With TASK, we obtain for Zn on Si's site near the interface of amorphous SiO2 on amorphous InGaZnO4 (2.3 Å into the amorphous SiO2 from interface 1, at a site bonded to 4 O) (remark: one site in one model; shallow levels aren't counted; includes a wider rearrangement of the stack) a q(EF = E_VBM), a-InGaZnO4 of 2 e and a stable charge state with the Fermi level at the conduction band minimum of a-InGaZnO4 of -2 e.